Computed values

Crystal & Symmetry & Method & Result \\
\hline
SrMoS$_{4}$ (strontium molybdenum sulfide) & I4$_{1}$/a, no. 88 & DD-r2SCANH & calculated minimum direct band gap 1.958 eV \\
AuNiO2 & R-3m & r2SCAN+rVV10 & density of states within about 0.4 eV of the Fermi energy 0.448 states/eV per atom; near-E$_{F}$ spin polarization 68.89 %; maximum spin magnetic moment on a single atom 1.141 Bohr magnetons \\